Simulation summary

Formula; Space group; Case; Functional; Remark; Result
m-HfO2; -; Vac_O-F_O complex, lowest-energy configuration for each charge state; HSE06; not checked against measurements; Ω_rel at q = 0 -0.4 Å^3
4H-SiC; -; Mg_i, at the energy minimum of the migration path; PBEsol; not checked against measurements; "relaxation volume in charge state +2 with the Fermi level at the valence band maximum 10.6 Å^3; defect relaxation volume in charge state +2 at EF = E_CBM 11.0 Å^3"
diamond cubic Si; Fd-3m; interstitial Rh, in its lowest form at each charge; r2SCAN; -; "relaxation volume in charge state +1 with the Fermi level at the valence band maximum 4.5 Å^3; defect relaxation volume in charge state +1 at EF = E_CBM 1.7 Å^3; linear strain dependence of the formation energy under in-plane biaxial tension on (001), defect charge +1, Fermi level pinned at the valence band edge -35 meV/%; slope of defect formation energy vs. tensile strain, uniaxial stress along [110], charge +1, Fermi level at the valence band edge -16 meV/%"